First-principles data

thermal ALD of Rh on Rh(111) from Rh(CH2CHCH2)3, then O2, then CH3OH, doses: 10 Pa for 2 s then 100 Pa for 10 s then 100 Pa for 10 s, with 5 s purges; a mean-field microkinetic model on optB88-vdW//rev-vdW-DF2 (worse than guessing on published processes) (remark: this model missed its lab check; depends on steps whose barriers are unknown; the model has no sink for the precursor's carbon, so any that stays limits growth; no growth of Rh, with solid C favoured; that may be false, as this functional puts deposition too far uphill); net Rh GPC at 100 °C 0.00 atoms/nm²
thermal atomic layer deposition of RhSi from cyclopentadienylrhodium dicarbonyl and then SiH₄ on the silicon-terminated RhSi(011) surface (MnP structure, b < a < c), doses: 10 Pa for 2 s then 100 Pa for 10 s, with 5 s purges; a mean-field microkinetic model on rev-vdW-DF2 (worse than guessing on published processes) (remark: this model missed its lab check; the model has no sink for the precursor's carbon, so any that stays limits growth; self-limited growth, with solid SiC favoured); net Rh GPC at 300 °C 2.0 atoms/nm²; net Si GPC at 300 °C 2.7 atoms/nm²